DFT results

Q: What does r2SCAN meta-GGA give for Hf2Sn2C3O [R-3m] (at 15 GPa)?
A: The mean atomic volume is 12.3 Å^3/atom.

Task: estimate the PBEsol+DMFT result for hexagonal VSe [P6₃/mmc, No. 194] (+0.8% strain applied along the [11̄00] axis) (remark: not the ground state).
Answer: maximum PM-phase persistent d-shell moment 2.949 μB and largest equal-time local magnetic moment of any d shell 3.098 μB